Simulation summary

compound	space group	method	formation energy from the elements [eV per atom]
ZrHfSe6	P-1	rVV10	-0.99